| Formula | System | Functional | Remark | Enthalpy at 298 K relative to the separated reactants [kJ/mol] |
|---|---|---|---|---|
| the reactant complex of the gas-phase reaction CH3C(O)OH + cyclo[NHSiH2NHSiH2] → CH3C(O)OSiH2NHSiH2NH2 | singlet; second reactant: a molecular model of a silazane ring of two Si; surface modeled: silicon nitride | PW6B95-D3(BJ)//ωB97X-D3(BJ) | not checked against measurements; a structure keeps a stray imaginary mode | -31.1 |